## amorphous In-Ga mixed oxide with a molar In-to-Ga ratio of 2:1, O atom (bonded to 1 In and 2 Ga; to 1 In and 3 Ga without the defect; 3.92 Å from the defect) at an O vacancy holding one H (charge -1; as H on metal; the missing O was bonded to 2 In and 1 Ga; nearest metals In at 1.4 Å, In at 1.9 Å, Ga at 2.2 Å, In at 3.4 Å and In at 3.4 Å)
LAK on r2SCAN geometries results
remark: such values missed their lab check; a learned potential made the glass; metals trap two of the electrons, and in HSE06 such forms are almost never as stable as charge +1; the sign means little, as η is near 1
quadrupole coupling C_Q of ¹⁷O: 3.04 MHz